Task: estimate the PBEsol at r2SCAN's lattice result for Au<sub>Si</sub>-B<sub>Si</sub> in silicon (Si) (q = 0, point group Cs, approximately C_3v) (remark: the ground state's spin is unsure; another spin is lower in r2SCAN).
Answer: average B–Si bond length (3 bonds of the defect B, 64-site supercell, single k-point) 2.047 Å